DFT results

## rhombohedral BiEr₂Te (R3̄m)
DFT-PBEsol results
density of states within about 0.2 eV of the Fermi level: 3.803 states/eV per atom
mean Fermi velocity: 0.315 10⁵ m/s
spin polarisation near the Fermi level: -97.25 %
largest spin moment on one atom: 2.475 μB

## rhombohedral Mo₂Ta₅ (R3̄m)
r2SCAN+D3(BJ)-ATM results
density of states within about 0.2 eV of the Fermi level: 0.932 states/eV per atom

## hexagonal AuTi₄SiN₂ (P6̄m2)
DFT (LDA) results
density of states within about 0.2 eV of the Fermi level: 0.423 states/eV per atom

## hexagonal ZnP₂ (P6₃/mmc)
BEEF-vdW results
remark: doubtful
density of states within about 0.2 eV of the Fermi level: 0.380 states/eV per atom

## BaZnInGa2 (Imm2)
r2SCAN-L results
density of states within about 0.2 eV of the Fermi level: 0.369 states/eV per atom

## cubic SnCo₂Mn (Fm3̄m), +1.5% uniaxial strain along [110]
DFT-PBEsol results
density of states within about 0.2 eV of the Fermi level: 0.336 states/eV per atom
mean Fermi velocity: 5.248 10⁵ m/s
spin polarisation near the Fermi level: 80.70 %
largest spin moment on one atom: 3.152 μB
energy relative to the unstrained cell: 2.011 meV/atom
uniaxial stress, positive in tension: 3.420 GPa
measured: unstrained SnCo2Mn (L2_1, Fm-3m): ordered moment 4 μB (for Mn)

## orthorhombic Co₄La₂Ge₃As (Amm2), on the lattice of La2Co4Sb3As
DFT-HSE06 results
remark: doubtful: it relaxed to a cell whose proportions differ from the given one's by over 8%
density of states within about 0.2 eV of the Fermi level: 0.235 states/eV per atom
spin polarisation near the Fermi level: 2.27 %
largest spin moment on one atom: 1.970 μB

## cubic CuNiTe (F4̄3m), -3% biaxial strain in the (001) plane, other dimensions held
DFT (LDA) results
density of states within about 0.2 eV of the Fermi level: 0.460 states/eV per atom
mean Fermi velocity: 6.508 10⁵ m/s
energy relative to the unstrained cell: 26.52 meV/atom
mean in-plane stress, positive in tension: -9.610 GPa

## orthorhombic Mg₃PdIr₂ (Cmmm)
r2SCAN+rVV10 results
density of states within about 0.2 eV of the Fermi level: 0.374 states/eV per atom

## hexagonal ScYCTe (P6₃mc), on the lattice of YScCSe
DFT (LDA) results
density of states within about 0.2 eV of the Fermi level: 0.220 states/eV per atom

## tetragonal ordered Sn₀.₅Ge₀.₅As (I4̄2d)
MS1 results
density of states within about 0.2 eV of the Fermi level: 0.304 states/eV per atom

## SrCoSi6 (P4/mmm)
WC results
density of states within about 0.2 eV of the Fermi level: 0.275 states/eV per atom

## hexagonal AlNiMo (P6̄m2)
LDA (VWN) results
density of states within about 0.2 eV of the Fermi level: 1.412 states/eV per atom
mean Fermi velocity: 2.244 10⁵ m/s
largest spin moment on one atom: 0.000 μB

## Y2AsTe (R-3m)
DFT-r2SCAN results
density of states within about 0.2 eV of the Fermi level: 0.372 states/eV per atom
mean Fermi velocity: 6.199 10⁵ m/s
Drude plasma energy (mean over directions): 3.991 eV
Drude plasma energy (in the basal plane): 4.379 eV
Drude plasma energy (along c): 3.069 eV
resistivity times mean free path, ρλ (mean over directions): 20.58 10⁻¹⁶ Ω m²

## BiInSb2S6 (Imm2)
DFT-PBEsol results
density of states within about 0.2 eV of the Fermi level: 0.401 states/eV per atom

## orthorhombic InGaAg₂Sr (Imm2)
DFT (LDA) results
density of states within about 0.2 eV of the Fermi level: 0.508 states/eV per atom

## rhombohedral PbNi₅ (R32), on the lattice of Pd5Pb
DFT-r2SCAN results
density of states within about 0.2 eV of the Fermi level: 1.156 states/eV per atom
spin polarisation near the Fermi level: -61.76 %
largest spin moment on one atom: 0.779 μB

## tetragonal GaMo₂Ta (P4/mmm)
WC results
density of states within about 0.2 eV of the Fermi level: 0.800 states/eV per atom
mean Fermi velocity: 3.377 10⁵ m/s

## tetragonal Al₂Mg₆Ba (P4/mmm)
PBEsol+D3(BJ) results
remark: doubtful
density of states within about 0.2 eV of the Fermi level: 0.456 states/eV per atom

## SnGe (P-6m2)
DFT-r2SCAN results
density of states within about 0.2 eV of the Fermi level: 0.025 states/eV per atom

## monoclinic Cu₂Ir (C2/m)
DFT-PBEsol results
density of states within about 0.2 eV of the Fermi level: 1.177 states/eV per atom
shear modulus (Hill average): 69.61 GPa
Young's modulus (Hill average): 189.4 GPa
Poisson's ratio (Hill average): 0.361
longitudinal speed of sound in a polycrystal: 4.734 km/s
transverse speed of sound in a polycrystal: 2.210 km/s

## monoclinic Al₂GaAg₂ (P2/m)
r2SCAN+rVV10 results
density of states within about 0.2 eV of the Fermi level: 0.350 states/eV per atom

## tetragonal Cu₂IrHf (P4/mmm)
vdW-DF3-opt2 results
density of states within about 0.2 eV of the Fermi level: 0.758 states/eV per atom
mean Fermi velocity: 3.430 10⁵ m/s

## La2Ni2Ga (Immm), on the lattice of Y2Ni2Ga
DFT-r2SCAN results
density of states within about 0.2 eV of the Fermi level: 0.672 states/eV per atom